{"formula": "Ga2AlP3", "sg": "P3m1", "case": "sheared by +1.2% between the [11-20] and [1-100] axes", "xc": "DFT-PBE", "remark": "doubtful", "electron band mass [m_e]": 0.39}
{"formula": "CsPbI3", "sg": "P4/mbm", "xc": "B3LYP", "calculated smallest valence-to-conduction band gap at the same k-point [eV]": 2.458}